Computed values

- AlNaSi, (100)-cut slab, approximately 8 Å thick, with Zn on the outermost Al sites: PBE+D3(BJ) vacuum work function 3.77 eV
- monoclinic ordered Hf0.5Ti0.5SSe (space group Pm): PBE (remark: doubtful) density of electronic states g(E) within roughly 0.2 eV on either side of the Fermi level 0.128 states/eV per atom